DFT results

Calculations on In2LaSb4Sr2 (C2/m, monoclinic) with r²SCAN+rVV10 yield a Drude plasma energy ħΩ_p of 2.22 eV, an rms band velocity at the Fermi level of 3.53 ×10⁵ m/s, a λ × ρ0 of 41.1 ×10⁻¹⁶ Ω m², a ħω_p,min of 1.45 eV, a plasma frequency along the direction where it is highest of 2.91 eV and a ρλ product along the best axis of 27.8 ×10⁻¹⁶ Ω m².
Calculations on Ca2Rh2Zn (Immm) with r²SCAN yield a ρλ along the worst axis of 28.1 ×10⁻¹⁶ Ω m².
With r²SCAN+U shifted to the HSE06 gap, we obtain for CrVO4 (Pmn21) a refractive index in the long-wavelength limit of 2.76, a high-frequency relative permittivity of 7.61, a RI at 589 nm of 3.39, a birefringence Δn at long wavelengths of 0.263, a birefringence value (Δn) at λ = 589 nm of 0.273 and a direct-transition absorption onset at α = 1 × 10⁴ cm⁻¹ of 2.03 eV.
Calculations on BaCl9Mg2Rb3 (P-3m1, trigonal) with r²SCAN+rVV10 shifted to the HSE06 gap yield a direct-transition absorption onset at α = 1 × 10⁴ cm⁻¹ of 6.36 eV, a calculated absorption edge offset above Eg of 0.40 eV, a direct-transition absorption onset at α = 10 × 10⁴ cm⁻¹ of 7.19 eV, a direct absorption coefficient at 589 nm of 0.00 per μm and a maximum theoretical PV efficiency for a 0.5-micrometer-thick absorber (direct absorption only) of 0.0 %.